crystal & space group & system & theory & remark & result & experimental value \\
\hline
Sb2B3N5 & I-4m2 & - & PBEsol & - & electronic DOS in a window of about ±0.2 eV centered on the Fermi energy 0.143 states/eV per atom & - \\
Zr5Se4 & I4/m & +2% uniaxial strain along [110] & PBEsol & - & electronic DOS in a window of about ±0.2 eV centered on the Fermi energy 0.629 states/eV per atom; elastic strain energy 2.235 meV per atom; σ$_{uniaxial}$ (tensile > 0) 1.691 GPa & - \\
distorted 1T-NbTe$_{2}$ & - & +2.25% strain along [010], no Poisson relaxation & SCAN & - & electronic DOS in a window of about ±0.2 eV centered on the Fermi energy 0.414 states/eV per atom & - \\
Y2CrNiGe4 & Amm2 & - & HISS & not the ground state; doubtful: it relaxed to a cell whose proportions differ from the given one's by over 8% & electronic DOS in a window of about ±0.2 eV centered on the Fermi energy 0.219 states/eV per atom; near-E$_{F}$ spin polarization 17.89 %; maximum local spin moment 3.815 Bohr magnetons & - \\
MnSnGe & I4mm, No. 107 & - & r2SCAN & - & electronic DOS in a window of about ±0.2 eV centered on the Fermi energy 0.475 states/eV per atom; ⟨v$_{F}$⟩ 7.369 10⁵ m/s; near-E$_{F}$ spin polarization -5.72 %; maximum local spin moment 3.480 Bohr magnetons & - \\
Sc$_{3}$CoPb$_{3}$Ge$_{2}$ & P-62m, No. 189 & - & PBEsol & - & electronic DOS in a window of about ±0.2 eV centered on the Fermi energy 0.830 states/eV per atom; near-E$_{F}$ spin polarization -0.25 %; maximum local spin moment 0.376 Bohr magnetons & - \\
TiNi$_{6}$Al & Pmm2, No. 25 & - & HSE06 & - & electronic DOS in a window of about ±0.2 eV centered on the Fermi energy 0.283 states/eV per atom & - \\
ZrVSe$_{4}$ & P2/m, No. 10 & - & vdW-DF & - & electronic DOS in a window of about ±0.2 eV centered on the Fermi energy 0.579 states/eV per atom; near-E$_{F}$ spin polarization 79.76 %; maximum local spin moment 1.320 Bohr magnetons & - \\
A15 V$_{3}$Pd & - & +3.6% [110]/[001] shear strain & HSE06 & - & electronic DOS in a window of about ±0.2 eV centered on the Fermi energy 1.117 states/eV per atom; elastic strain energy 4.192 meV per atom; shearing stress (τ) 2.761 GPa & - \\
LaCoZn & P-62m, No. 189 & using the LaIrZn cell parameters & PBEsol & - & electronic DOS in a window of about ±0.2 eV centered on the Fermi energy 0.746 states/eV per atom & - \\
CoPd$_{3}$ & P4/nmm, No. 129 & using the CoNi$_{3}$ cell parameters & PBEsol+SOC & - & electronic DOS in a window of about ±0.2 eV centered on the Fermi energy 1.182 states/eV per atom; maximum local spin moment 1.397 Bohr magnetons; maximum on-site orbital magnetic moment (absolute value) 0.034 Bohr magnetons & unstrained CoPd3 (phase not stated): ordered moment = 2 μB (for Co, neutron diffraction) \\
Mo$_{2}$IrPt$_{5}$ & Amm2, No. 38 & +2% biaxial (001) strain at constant perpendicular cell length & LDA & - & electronic DOS in a window of about ±0.2 eV centered on the Fermi energy 0.803 states/eV per atom & - \\